RPA@r2SCAN gives ZrTiO2 in P321 a mixing enthalpy with respect to P-62m TiO and P-62m ZrO of 32.20 meV atom⁻¹.